With LDA, we obtain for LaPt₂Si₂ in I4/mmm an average DOS within approximately ±0.2 eV of the Fermi level of 0.625 states/eV per atom.